Calculations on the reaction Si-H* + SiHCl3 → Si-SiHCl2* + HCl (ligand exchange on a hydrogen-ended surface) on 2×1-reconstructed Si(100) with each dimer atom terminated by one H (1.18 nm² cell) with transition-state theory on ωB97M-V//r2SCAN+rVV10 (remark: not checked against measurements) yield a log10 of the rate of crossing the barrier in s⁻¹ (from the gas at 1 Torr, per free site, 100 °C) of -21.9, a log10 of the rate of crossing the barrier in s⁻¹ (from the gas at 1 Torr, per free site, 200 °C) of -16.9, a log10 of the rate of crossing the barrier in s⁻¹ (from the gas at 1 Torr, per free site, 300 °C) of -13.6, a log10 of the rate of crossing the barrier in s⁻¹ (from the gas at 1 Torr, per free site, 400 °C) of -11.3, a log10 of the rate constant of crossing the barrier in s⁻¹ (from the adsorbed state, 100 °C) of -15.0 and a log10 of the rate constant of crossing the barrier in s⁻¹ (from the adsorbed state, 200 °C) of -9.2.